* YTiPt2 (#123): SCAN+rVV10 DOS within ~0.2 eV of E_F 0.656 states/eV per atom, average Fermi velocity 4.396 10⁵ m/s
* SnCd2S2Se (#107): revTPSS computed band gap 0.00 eV
* ZrScC4 (#191): DFT-r2SCAN DOS within ~0.2 eV of E_F 0.250 states/eV per atom
* LiLuNiSn (F-43m): EV93 (remark: doubtful) average high-frequency dielectric constant 23.13, directionally averaged long-wavelength refractive index 4.809
* Hf4AlC2Se (#187): DFT-r2SCAN DOS within ~0.2 eV of E_F 0.178 states/eV per atom
* CdSnSTe (#160): DFT-HSE06 (remark: doubtful: it includes the strain energy of another functional's geometry) energy relative to the P21/m ordering -1.461 meV atom⁻¹
* TiPd3Si5 (Imm2): DFT-r2SCAN volume 16.2 Å^3/atom
* Sc3CoGa3Ge2 (#189): MACE-MPA-0 (machine-learned potential) bulk modulus B 99 GPa
* Ba3Ti2O7 (#44), -3% biaxial strain in the (010) plane, other dimensions held: DFT-r2SCAN computed E_g (direct) 2.457 eV
* NaLi2AcBi2 (#164): TASK computed band gap 1.29 eV
* Pt5PdS12 (#12), -0.8% uniaxial strain along [100]: r2SCAN+D3(BJ) (remark: doubtful) conduction-band effective mass 0.34 m₀
* FeTl2 (#141): DFT-r2SCAN DOS within ~0.2 eV of E_F 0.579 states/eV per atom, spin polarization P close to the Fermi level -47.09 %, maximum atom-resolved spin moment 2.803 μB
* ScHfCoZn (#99), spins alternating (110) planes: DFT-PBEsol (remark: doubtful) maximum atom-resolved spin moment 0.000 μB
* GaBN2 (P3m1): HSEsol computed band gap 0.00 eV
* Pt3Ni3Ge4 (#8), at 10 GPa: DFT-r2SCAN unit cell dimension a 11.69 Å, unit-cell parameter b 3.258 Å, c 7.256 Å, calculated density 12.64 g/cm3, average distance from each atom to its closest neighbor 2.400 Å, shortest Pt nearest-neighbour distance 2.413 Å
* Ti5NbFe6 (#71): DFT-PBEsol magnetic moment per atom 0.03 μB/atom